## Y2Co6Al3B [P-6m2, No. 187]
r²SCAN results
remark: doubtful
net magnetic moment μ: 0.3 μ_B/atom

## WTa3Co7Cu [P3m1, No. 156]
r²SCAN results
net magnetic moment μ: 0.9 μ_B/atom

## AuCu3-type uranium trialuminide
HSE results
remark: not the ground state
net magnetic moment μ: 0.7 μ_B/atom

## Fe3RhNi8 [C2/m]
GGA-PBEsol results
net magnetic moment μ: 1.2 μ_B/atom